First-principles data

Y2(SeO3)2(SeO4) in C2/c, (10-1) surface by DFT (r2SCAN) (remark: perhaps lowered by a distortion) → γ_surf 0.43 J/m²
Mg4VO5 in R-3m, double counting: following, bands: r2scan, kelvin: 600 by r²SCAN+DMFT at 600 K, paramagnetic → E_g (DMFT, paramagnetic) 3.31 eV, largest PM-state long-lived site magnetic moment along one axis calculated with DMFT 2.89 Bohr magnetons, largest single-axis instantaneous local moment from dynamical mean-field theory 2.96 Bohr magnetons
Ca2 Sn3 Zn1 in P6_3/mmc, #194 by DFT (r2SCAN) → heat of formation -0.54 eV per atom
Ba1 Cu2 Te2 in Pnma, #62 by r²SCAN+rVV10 → magnetic moment 0.00 Bohr magnetons per atom